When BaAsF5 (P-1) is calculated with r²SCAN, the maximum phonon wavenumber is 644 cm-1, the highest long-wavelength LO phonon frequency ωLO is 641 cm-1, the average phonon frequency is 232 cm-1, the ΘD from the first moment of the phonon DOS is 446 K, the largest phonon band gap is 115 cm-1 and the energy of zero-point lattice vibrations is 43.2 meV atom⁻¹.